Simulation summary

At the r²SCAN level, SrCaSc2O5 [Pnma] shows a ΔE<sub>f</sub> of -3.51 eV/atom.
According to r2SCAN0, Cs<sub>2</sub>BeCl<sub>4</sub> [Pnma, #62] has a ΔE<sub>f</sub> of -2.14 eV/atom.
According to HSE, Al<sub>6</sub>TcO<sub>12</sub> [R-3, #148] has a ΔE<sub>f</sub> of -2.67 eV/atom.
According to GGA-PBEsol, Ti3Nb2Mn6Al [P-3m1] has a ΔE<sub>f</sub> of -0.21 eV/atom.
At the r²SCAN level, RuSi<sub>3</sub> [Cmce, #64] shows a ΔE<sub>f</sub> of -0.18 eV/atom.
At the GGA-PBEsol level, TiV5Ga2 [P-4m2] shows a ΔE<sub>f</sub> of -0.20 eV/atom.
At the r2SCAN+U+rVV10 level, NiZrF<sub>7</sub> [Cc, #9] shows a ΔE<sub>f</sub> of -2.91 eV/atom.
At the r2SCAN+U level, BeTi<sub>2</sub>O<sub>4</sub> [P2<sub>1</sub>/c, #14] shows a ΔE<sub>f</sub> of -3.11 eV/atom.
At the r²SCAN level, ordered Ba<sub>2</sub>Mg<sub>0.5</sub>Zn<sub>0.5</sub>IrO<sub>6</sub> [P2<sub>1</sub>/m, #11] shows a ΔE<sub>f</sub> of -2.13 eV/atom.
At the r²SCAN level, MgNb2O4 [Pnnm] (no spin) shows a ΔE<sub>f</sub> of -2.75 eV/atom.
At the r²SCAN level, U<sub>2</sub>IrZn<sub>3</sub> [P6<sub>3</sub>/mmc, #194] shows a ΔE<sub>f</sub> of -0.36 eV/atom.
At the DFT-LDA level, FePd2Be3 [P4/mmm] shows a ΔE<sub>f</sub> of -0.45 eV/atom.